1. RuO2 (I4/m): HSE calculated E_g (direct) 1.05 eV
2. rhombohedral ordered ZnTe0.5Se0.5 (R3m): HSE calculated E_g (direct) 1.51 eV, calculated SOC-corrected band gap 1.22 eV; vs experimental value: ZnTe0.5Se0.5 (alloy, F-43m): band gap 2.12 eV, band gap 2.3 eV
3. monoclinic CuO (P21/c): r2SCAN+U+rVV10 calculated E_g (direct) 1.24 eV
4. trigonal Ti2ThO6 (P-31m): HSE calculated E_g (direct) 5.00 eV, calculated SOC-corrected band gap 4.83 eV, density ρ 6.28 g/cc, energy relative to competing phases 17 meV/atom; vs experimental value: Ti2ThO6 (β, brannerite, C2/m): density 6 g/cm³ (single crystal, directly measured)
5. monoclinic Ga2CrB3O9 (C2/c): HSE calculated E_g (direct) 4.78 eV, density ρ 4.74 g/cc, energy relative to competing phases 0 meV/atom
6. HgBe3I6 (R-3): HSE calculated E_g (direct) 3.41 eV
7. triclinic Ge2W8Se13S16 (P-1): HSE calculated E_g (direct) 0.89 eV
8. Cs6Li5AlAs2Te2Se2 (Ibam): HSE calculated E_g (direct) 2.46 eV, calculated SOC-corrected band gap 2.34 eV
9. B11C3N10 (P-6m2): HSE calculated E_g (direct) 2.21 eV
10. hexagonal Gd2Cs3I9 (P63/mmc): HSE calculated E_g (direct) 3.41 eV
11. monoclinic Sr8O9 (C2/c): HSE calculated E_g (direct) 4.91 eV
12. rhombohedral CrSc3O6 (R-3): HSE calculated E_g (direct) 5.03 eV
13. rhombohedral Be10MgC4N2 (R-3m): HSE calculated E_g (direct) 4.29 eV
14. Na15LiSi7O20(O2)2 (P1): HSE calculated E_g (direct) 5.11 eV, density ρ 2.44 g/cc
15. NaInS2 (R-3m): HSE calculated E_g (direct) 3.03 eV, calculated SOC-corrected band gap 2.80 eV; vs experimental value: band gap 2.3 eV
16. monoclinic TaScO4 (P21/c): HSE calculated E_g (direct) 4.21 eV, calculated SOC-corrected band gap 4.21 eV
17. orthorhombic In2MgS4 (Pnma): HSE calculated E_g (direct) 2.74 eV
18. Ca3N2 (P-1): HSE calculated E_g (direct) 1.16 eV; vs experimental value: Ca3N2 (α, anti-bixbyite, Ia-3): band gap 1.55 eV
19. monoclinic ScRbTe2O8 (P2/c): HSE calculated E_g (direct) 3.27 eV
20. tetragonal Li5SbTe (P4/mmm): HSE06+D3 calculated E_g (direct) 2.10 eV, calculated SOC-corrected band gap 1.24 eV, density ρ 3.78 g/cc, energy relative to competing phases 34 meV/atom
21. CuBSe2 (P21/c): HSE06+D3 calculated E_g (direct) 1.58 eV, calculated SOC-corrected band gap 1.24 eV, density ρ 5.47 g/cc, energy relative to competing phases 162 meV/atom
22. monoclinic PbZnB2O6 (P2/c): HSE calculated E_g (direct) 2.46 eV, calculated SOC-corrected band gap 2.33 eV
23. rhombohedral CrBaF6 (R-3m): HSE calculated E_g (direct) 3.10 eV, density ρ 4.44 g/cc, energy relative to competing phases -66 meV/atom
24. triclinic ordered Hg0.3125Cd0.6875P2 (P1): HSE calculated E_g (direct) 2.23 eV, calculated SOC-corrected band gap 2.05 eV